1. KNa2AlO3 (Pnma): r2SCAN meta-GGA DOS effective mass md* of the conduction band 0.43 m_0, effective conduction band density of states (300 K) 7.1e+18 cm⁻³, spacing of the two lowest CBs 1.62 eV, hole eff. mass 5.8 m_0, hole DOS mass mdh 13 m_0, effective density of states in the valence band at 300 K 1.1e+21 cm⁻³